{"compound": "Ca8Cr3N8", "space_group": "#12", "method": "DFT (r2SCAN)", "C11 [GPa]": 132, "C12 [GPa]": 47.6, "C13 [GPa]": 45.8, "C22 [GPa]": 164, "C23 [GPa]": 56.5, "C33 [GPa]": 143}